Calculated properties

Task: estimate the rev-vdW-DF2 result for Mo((CH3)3CN)2(N(CH3)2)2* → Mo((CH3)3CN)2(CH3NCH2)(N(CH3)2)* + H* on Mo(110) with 9.1 CO/nm² preadsorbed (slab area 1.75 × 10⁻¹⁴ cm² per cell) (remark: this method missed its lab check on clean surfaces' barriers).
Answer: ETS − EIS, with the adsorbed reactant as initial state 0.48 eV

Task: estimate the r²SCAN+rVV10//rev-vdW-DF2 result for the splitting of surface-bound HCOOH into surface-bound CHOH and O on the ruthenium (0001) surface already carrying 1.3 cyclopentadienyl ligands per square nanometer (slab area 1.59 × 10⁻¹⁴ cm² per cell) (remark: the same calculation in rev-vdW-DF2 missed its lab check on clean surfaces' barriers).
Answer: ETS − EIS, with the adsorbed reactant as initial state 0.82 eV

Task: estimate the RPBE//rev-vdW-DF2 result for the loss of one H atom from adsorbed CH2CH to the Rh(100) surface, leaving C2H2* and H*.
Answer: ETS − EIS, with the adsorbed reactant as initial state 0.12 eV

Task: estimate the r²SCAN+rVV10//rev-vdW-DF2 result for the reaction CN* → C* + N* on Ir(211) precovered with 3.7 CHC per nm² (1.09 nm² cell) (remark: the same calculation in rev-vdW-DF2 missed its lab check on clean surfaces' barriers; the barrier may be far too high, as the path may not begin at the reactant's lowest pose; the layer rearranges into a higher form than its reference, and a lower one may exist; the search may have missed a lower arrangement of the layer).
Answer: ETS − EIS, with the adsorbed reactant as initial state 2.16 eV, reverse activation barrier from the separately adsorbed products 1.58 eV and change in transition-state energy from the clean surface, with both energies relative to the gas 1.48 eV